First-principles data

- gaseous TiCpCl, name: chloro(cyclopentadienyl)titanium: ωB97X-D3(BJ) shortest distance from the central titanium atom to a ligand carbon atom 2.314 Å, maximum centre-to-ligand Ti–C distance 2.378 Å, titanium–chlorine distance 2.279 Å, θ(Cl-Ti-Cp) 178 degrees
- gaseous TiCp(NEtMe)3: PBE0-D3(BJ) minimum Ti-C distance from the central atom to a ligand 2.394 Å, max. Ti-C bond length (central atom to ligand) 2.438 Å, minimum Ti-N distance from the central atom to a ligand 1.914 Å, max. Ti-N bond length (central atom to ligand) 1.934 Å, intrinsic atomic orbital partial charge on the central titanium 1.29 e, net atomic charge of the central titanium atom by Bader partitioning 2.04 e